DFT results

DFT-LDA gives Cu₂CrGeSe₄ (space group I4̄2m) a D(E) averaged from about 0.2 eV below to about 0.2 eV above EF of 0.387 states/eV per atom, a degree of spin polarisation around EF of 97.07 % and a largest local spin magnetic moment μ_spin of 3.907 μB.
r2SCAN meta-GGA predicts that lead dioxide (space group Fm3̄m) has an a of 5.330 angstrom, a density ρ of 10.49 g cm⁻³ and an average nearest-neighbor distance of 2.308 angstrom. In experiments on it, a = 5.349 Å (fluorite). In experiments on PbO2 (P42/mnm), the density is 9.4 g/cm³ (298 K).
GAM predicts that LaY₂Co₄Ga₂ (space group C2/m) has a D(E) averaged from about 0.2 eV below to about 0.2 eV above EF of 1.048 states/eV per atom, a degree of spin polarisation around EF of -37.70 % and a largest local spin magnetic moment μ_spin of 1.375 μB.
r2SCAN meta-GGA gives BaCdAsF (space group P4/nmm) a wavenumber of the lowest-lying optical phonon at the Brillouin zone centre (negative if imaginary) of 56.63 cm⁻¹.
r2SCAN meta-GGA predicts that Hf₂V₆SiGe₃ (space group C2) has a D(E) averaged from about 0.4 eV below to about 0.4 eV above EF of 0.815 states/eV per atom.
optB88-vdW predicts that NbPt₃ (space group Pm3̄m) (on the lattice of NbIr3) has an elastic modulus C44 of 121.8 GPa, a VRH Poisson's ratio of 0.359, a longitudinal wave velocity of the polycrystalline aggregate of 5.058 km s⁻¹, a transverse elastic wave velocity in the polycrystal of 2.372 km s⁻¹ and an elastic-constant Debye temperature TD of 321.4 K.
HSE06 hybrid DFT predicts that TiIrCu₄ (space group F4̄3m) (remark: without LO-TO splitting) has a highest optical phonon frequency at Γ of 388 cm⁻¹.
AM05 gives Cs₃RbOI₂ (space group Immm) an average volume per atom of 43.8 Å3/atom.
GAM gives ZrFeCo₄ (space group F4̄3m) a net spin moment of 1.39 μ_B/atom.
PET-OMAD-S (machine-learned potential) predicts that Lu₃Zn₄Si₂ (space group P6̄2m) has a bulk modulus B0 of 92 GPa.
HSE06 hybrid DFT gives MoCoSi (space group P4/nmm) a heat of formation of -0.24 eV/atom.
r²SCAN+D3(BJ) gives Pt2S2SeTe (space group P21/m) (at 0.5 GPa) a computed energy band gap of 0.00 eV.
HSE06 hybrid DFT predicts that Y4LaIn3O12 (space group P-1) has a computed smallest valence-to-conduction band gap at the same k-point of 4.631 eV.
r2SCAN meta-GGA gives Hg₂Zn₅S₅Se₂ (space group R3m) (+1.6% biaxial strain in the (0001) plane) a CBM effective mass of 0.13 mₑ.
r2SCAN meta-GGA gives Ti₂Mo₈AlNi (space group P1̄) (at 6 GPa) an average volume per atom of 14.8 Å3/atom.
HSE06+D3(BJ) gives C₂₄H₁₅NF₆O₈S₈ (space group P1̄) a computed energy band gap of 0.72 eV.
HSE06 hybrid DFT predicts that Ge3S5Se (space group R3) has a computed smallest valence-to-conduction band gap at the same k-point of 1.515 eV.
HSE06 hybrid DFT gives TaTi3Si4C8 (space group R3m) (at 8 GPa) an average volume per atom of 11.3 Å3/atom.
AM05 predicts that SrAg₂Ga₃ (space group P6/mmm) has a D(E) averaged from about 0.2 eV below to about 0.2 eV above EF of 0.290 states/eV per atom.
r2SCAN meta-GGA gives MgCu₂O₃ (space group Cmmm) a heat of formation of -1.23 eV/atom.
HSE06+D3 gives Ga₅Al₃Se₅S₃ (space group P3m1) (-0.75% uniaxial strain along [1-100]) a computed smallest valence-to-conduction band gap at the same k-point of 2.476 eV, a strain energy Es of 0.493 meV/atom and an applied uniaxial stress (σ > 0 for tension) of -0.776 GPa.
LAK predicts that perovskite potassium nickel trifluoride (space group Pm3̄m) has a net spin moment of 0.00 μ_B/atom.
r2SCAN meta-GGA predicts that Sc₂BiSbO₆ (space group R3) has a G_VRH of 39.54 GPa, a polycrystalline Young's modulus (Hill) of 90.51 GPa, an elastic modulus C11 of 137.9 GPa, an elastic modulus C12 of 43.49 GPa and an elastic modulus C13 of -4.20 GPa.
r²SCAN-L predicts that Ge₃Se₂S (space group Amm2) (+1.6% biaxial strain in the (001) plane) has a D(E) averaged from about 0.2 eV below to about 0.2 eV above EF of 0.062 states/eV per atom.